DFT results

AgTl2BrCl2 (space group P1) by r2SCAN meta-GGA → mass per unit volume 6.60 g cm⁻³, energy relative to competing phases 0 meV per atom
Ni2GeSi (space group P2_1/m) by G0W0 from r2SCAN → G0W0 electron lifetime at 2 eV 10.1 fs, electron IMFP at 2 eV (G0W0) 7.7 nm, electron IMFP at 5 eV (G0W0) 1.9 nm, G0W0 hole lifetime at 2 eV 10.8 fs, hole λ_inel (2 eV, G₀W₀) 1.3 nm
Rh4Ru7Li (space group P3m1) by DFT (PBEsol) → bulk modulus B_0 246 GPa
Ti3MgN4 (space group I4/mmm) by r2SCAN, from the optical spectrum → conduction-electron plasma energy 5.23 eV
columbite-type V2NiO6 by r2SCAN+U → thermal-conductivity-weighted median phonon mean free path Λ_50 at 300 K (Boltzmann transport, r2SCAN with Hubbard U) 27.7 nm, r2SCAN+U BTE 4ph share of heat-carrying phonon scattering at T = 300 K 4.5 %
Th4Sm2LaN7 (space group R-3m) by r2SCAN, for the best-conducting or the mean polarisation → energy ħω_pl of the lowest plasma resonance (highest-conductivity or mean polarisation) 2.08 eV
CdCsTe2(010) slab (space group P2_1/c) by r2SCAN+rVV10 (remark: perhaps lowered by a distortion) → surface energy σ 0.18 J/m2
Mg2SrN2(01-11) slab (space group P-3m1) by r2SCAN meta-GGA → IP 3.00 eV
Ni2Co3Fe (space group Cmmm) by r2SCAN meta-GGA → heat of formation -0.03 eV per atom
Al2PdCuO4(10-17) slab (space group R-3m) by r2SCAN meta-GGA → surface energy σ 1.46 J/m2
SnAlGaO5 (space group Cm) by r2SCAN meta-GGA → volume per atom 12.5 Å³ per atom
Na3C4S (space group Immm) by a learned potential, harmonic, on a structure that the potential relaxed and DFT didn't → frequency of the softest zone-centre optic mode with a machine-learning interatomic potential (negative when imaginary) 31 cm-1, highest zone-centre mode wavenumber from an ML force field neglecting LO/TO splitting 1383 cm-1, phonon ω_min over cell-doubling q (ML potential, < 0 if imaginary) 14 cm-1, MLIP minimum phonon frequency ω_min (negative if imaginary, otherwise 0) 0 cm-1, upper limit of the phonon spectrum predicted by an ML potential 1480 cm-1, MLIP-predicted mean phonon wavenumber 501 cm-1